Compound  Symmetry  Functional  Result
Ba4YMo3O12  Immm  r2SCAN+U  shear modulus μ 88.7 GPa; elastic modulus (E) 224 GPa; Poisson's ratio σ 0.26; ρ_calc 6.51 g/cm^3; K 157 GPa; universal elastic anisotropy index 0.23
Ce2UOs3  R-3m, rhombohedral  r2SCAN  unscreened free-carrier plasma energy ħω_p 3.19 eV; lowest bare plasma energy over all polarisations 2.56 eV; lowest plasmon frequency 14.90 eV; total solar absorptance of an opaque surface 40 %; visible light transmission (VLT) through a 10 nm film 14 %; width of the hyperbolic frequency range 0.00 eV